Compound; Space group; Method; Result
monoclinic BaSrTiS4; P21/m; MACE-MPA-0 (machine-learned potential); enthalpy of formation -1.82 eV per atom
trigonal WRhAl; P3112; DFT-r2SCAN; "density ρ 11.91 g cm⁻³; ⟨d_NN⟩ 2.684 Å; unit-cell edge length a 4.764 Å; lattice parameter c 6.675 Å; average Rh-site bond length (12 nearest neighbors) 2.740 Å"